Calculated properties

At the r2SCAN level, FeCu5Al2 (P4/mmm) shows an elastic stiffness constant C11 of 192 GPa, an elastic stiffness constant C12 of 107 GPa, an elastic stiffness constant C13 of 140 GPa, an elastic stiffness constant C33 of 167 GPa, an elastic stiffness constant C44 of 100 GPa and an elastic stiffness constant C66 of 77.6 GPa. According to r²SCAN+rVV10, Cs2KPaSe4 (No. 10) has an elastic stiffness constant C11 of 39.9 GPa, an elastic stiffness constant C12 of 13.5 GPa, an elastic stiffness constant C13 of 16.6 GPa, an elastic stiffness constant C22 of 56.4 GPa, an elastic stiffness constant C23 of 19.8 GPa and an elastic stiffness constant C33 of 55.4 GPa. At the r2SCAN level, MgAg5Zn4 (P4/mmm) shows an elastic stiffness constant C11 of 113 GPa, an elastic stiffness constant C12 of 88.3 GPa, an elastic stiffness constant C13 of 92.0 GPa, an elastic stiffness constant C33 of 105 GPa, an elastic stiffness constant C44 of 63.0 GPa and an elastic stiffness constant C66 of 58.9 GPa. At the r²SCAN+rVV10 level, Ca3Te2S (P-3m1) shows an elastic stiffness constant C11 of 85.4 GPa, an elastic stiffness constant C12 of 25.2 GPa, an elastic stiffness constant C13 of 31.1 GPa, an elastic stiffness constant C33 of 80.0 GPa, an elastic stiffness constant C44 of 39.0 GPa and an elastic stiffness constant C14 of 8.4 GPa. At the r2SCAN level, LaAg4 (No. 139) shows an elastic stiffness constant C11 of 111 GPa, an elastic stiffness constant C12 of 70.7 GPa, an elastic stiffness constant C13 of 55.1 GPa, an elastic stiffness constant C33 of 109 GPa, an elastic stiffness constant C44 of 8.8 GPa and an elastic stiffness constant C66 of 18.9 GPa. At the r2SCAN level, YbZn2P2 (No. 164) shows an elastic stiffness constant C11 of 157 GPa, an elastic stiffness constant C12 of 48.6 GPa, an elastic stiffness constant C13 of 41.9 GPa, an elastic stiffness constant C33 of 131 GPa, an elastic stiffness constant C44 of 45.7 GPa and an elastic stiffness constant C14 of 7.3 GPa. At the r2SCAN level, hexagonal europium hydroxide shows an elastic stiffness constant C11 of 107 GPa, an elastic stiffness constant C12 of 43.9 GPa, an elastic stiffness constant C13 of 54.2 GPa, an elastic stiffness constant C33 of 164 GPa and an elastic stiffness constant C44 of 17.4 GPa. According to r2SCAN, Er2RhSi3 (No. 194) has an elastic stiffness constant C11 of 280 GPa, an elastic stiffness constant C12 of 95.5 GPa, an elastic stiffness constant C13 of 50.7 GPa, an elastic stiffness constant C33 of 160 GPa and an elastic stiffness constant C44 of 67.9 GPa. At the r²SCAN+U level, nickel(II) titanate (No. 1) shows an elastic stiffness constant C24 of 0.8 GPa, an elastic stiffness constant C25 of -3.1 GPa, an elastic stiffness constant C26 of 0.5 GPa, an elastic stiffness constant C34 of 6.3 GPa, an elastic stiffness constant C35 of 1.9 GPa and an elastic stiffness constant C36 of -3.8 GPa. According to r2SCAN, HfNiIrGa (F-43m) has an elastic stiffness constant C11 of 227 GPa, an elastic stiffness constant C12 of 189 GPa and an elastic stiffness constant C44 of 87.3 GPa. At the r2SCAN level, Bi2MgS4 (No. 12) shows an elastic stiffness constant C11 of 67.8 GPa, an elastic stiffness constant C12 of 24.4 GPa, an elastic stiffness constant C13 of 17.8 GPa, an elastic stiffness constant C22 of 98.3 GPa, an elastic stiffness constant C23 of 16.1 GPa and an elastic stiffness constant C33 of 37.2 GPa. According to r2SCAN, Ca2Au3Al (No. 8) has an elastic stiffness constant C44 of 24.2 GPa, an elastic stiffness constant C55 of 24.1 GPa, an elastic stiffness constant C66 of 28.5 GPa, an elastic stiffness constant C15 of 7.2 GPa, an elastic stiffness constant C25 of 14.6 GPa and an elastic stiffness constant C35 of 4.2 GPa. According to r2SCAN, Sc4NiAl12 (No. 229) has an elastic stiffness constant C11 of 197 GPa, an elastic stiffness constant C12 of 47.9 GPa and an elastic stiffness constant C44 of 73.2 GPa. According to r²SCAN+U, CrP4O12 (No. 2) has an elastic stiffness constant C24 of 6.1 GPa, an elastic stiffness constant C25 of 3.7 GPa, an elastic stiffness constant C26 of -17.6 GPa, an elastic stiffness constant C34 of -1.3 GPa, an elastic stiffness constant C35 of -16.4 GPa and an elastic stiffness constant C36 of -11.2 GPa. According to r²SCAN+rVV10, C10H18CaO5 (No. 2) has an elastic stiffness constant C44 of 24.0 GPa, an elastic stiffness constant C55 of 4.9 GPa, an elastic stiffness constant C66 of 9.0 GPa, an elastic stiffness constant C14 of 5.2 GPa, an elastic stiffness constant C15 of -1.2 GPa and an elastic stiffness constant C16 of 3.4 GPa. At the r2SCAN level, ScZrCo2 (No. 225) shows an elastic stiffness constant C11 of 228 GPa, an elastic stiffness constant C12 of 69.6 GPa and an elastic stiffness constant C44 of 68.8 GPa. According to r2SCAN, CeAuZn (Pnma) has an elastic stiffness constant C44 of 35.7 GPa, an elastic stiffness constant C55 of 17.6 GPa and an elastic stiffness constant C66 of 21.5 GPa. According to r²SCAN+rVV10, C10H6CuN4NiS4 (No. 131) has an elastic stiffness constant C11 of 82.2 GPa, an elastic stiffness constant C12 of 26.1 GPa, an elastic stiffness constant C13 of 6.9 GPa, an elastic stiffness constant C33 of 34.4 GPa, an elastic stiffness constant C44 of 2.3 GPa and an elastic stiffness constant C66 of 2.1 GPa. At the r2SCAN level, TaCo2B4 (No. 71) shows an elastic stiffness constant C11 of 598 GPa, an elastic stiffness constant C12 of 177 GPa, an elastic stiffness constant C13 of 160 GPa, an elastic stiffness constant C22 of 543 GPa, an elastic stiffness constant C23 of 172 GPa and an elastic stiffness constant C33 of 669 GPa. At the r2SCAN level, Y4MgS7 (No. 8) shows an elastic stiffness constant C44 of 28.7 GPa, an elastic stiffness constant C55 of 32.7 GPa, an elastic stiffness constant C66 of 49.0 GPa, an elastic stiffness constant C15 of -5.1 GPa, an elastic stiffness constant C25 of 1.7 GPa and an elastic stiffness constant C35 of -2.2 GPa. At the r2SCAN level, Y2HfN3 (No. 71) shows an elastic stiffness constant C44 of 143 GPa, an elastic stiffness constant C55 of 165 GPa and an elastic stiffness constant C66 of 146 GPa. According to r²SCAN+rVV10, Ba4WN4Cl2 (No. 11) has an elastic stiffness constant C44 of 9.4 GPa, an elastic stiffness constant C55 of 14.5 GPa, an elastic stiffness constant C66 of 15.6 GPa, an elastic stiffness constant C15 of -6.3 GPa, an elastic stiffness constant C25 of -5.3 GPa and an elastic stiffness constant C35 of -12.7 GPa. At the r2SCAN level, ordered Y3PTe0.5Se1.5 (No. 12) shows an elastic stiffness constant C44 of 76.9 GPa, an elastic stiffness constant C55 of 41.0 GPa, an elastic stiffness constant C66 of 37.9 GPa, an elastic stiffness constant C15 of 16.4 GPa, an elastic stiffness constant C25 of -9.0 GPa and an elastic stiffness constant C35 of -5.6 GPa. At the r2SCAN level, Au8In2Bi (P-1) shows an elastic stiffness constant C45 of 0.8 GPa, an elastic stiffness constant C46 of -2.0 GPa and an elastic stiffness constant C56 of 0.1 GPa.